First-principles data

crystal	symmetry	theory	nearest neighbours (Al–Ge) [Å]	nearest neighbours (Ba–Ge) [Å]	nearest neighbours (Ba–Al) [Å]
Ba2AlGe	Amm2	r2SCAN	2.64	3.49	3.53